First-principles data

Compound; Functional; Remark; Result
(2̄11) twin boundary of monoclinic HfO₂; r²SCAN; not checked against measurements; "ideal fracture energy referenced to plain, relaxed crystal surfaces 1.72 J m⁻²; work of separation of the perfect crystal along the grain boundary planes 3.17 J m⁻²"
Σ37 (610)[001] symmetric tilt grain boundary in diamond-cubic Si; r²SCAN; not checked against measurements; "ideal fracture energy referenced to plain, relaxed crystal surfaces 2.41 J m⁻²; work of separation of the perfect crystal along the grain boundary planes 3.16 J m⁻²"
Σ51 [11̄0](117) symmetrical tilt grain boundary in face-centered cubic aluminum; r²SCAN; not checked against measurements; "ideal fracture energy referenced to plain, relaxed crystal surfaces 1.63 J m⁻²; work of separation of the perfect crystal along the grain boundary planes 2.24 J m⁻²"
(303̄2) twin boundary of TaN in its WC-type structure; r²SCAN; "not checked against measurements; a lower structure may exist"; ideal fracture energy referenced to plain, relaxed crystal surfaces 3.88 J m⁻²
Σ33(714) symmetric tilt grain boundary with a [112̄] tilt axis in BCC W; r²SCAN; not checked against measurements; "ideal fracture energy referenced to plain, relaxed crystal surfaces 5.00 J m⁻²; work of separation of the perfect crystal along the grain boundary planes 7.90 J m⁻²"